DFT results

## hexagonal Ni1 Sb1 Y1 (P63/mmc)
DFT (PBEsol) results
remark: doubtful: the k-mesh, or the interpolation on it, may be too coarse
electronic DOS in a window of about ±0.2 eV centered on the Fermi energy: 0.405 states/eV per atom

## CsCl-type cobalt aluminide, +3.6% shear deformation between [110] and [001]
rSCAN results
electronic DOS in a window of about ±0.2 eV centered on the Fermi energy: 0.405 states/eV per atom
average Fermi velocity: 3.105 10⁵ m/s
strain energy Es: 7.792 meV per atom
τ_shear: 5.748 GPa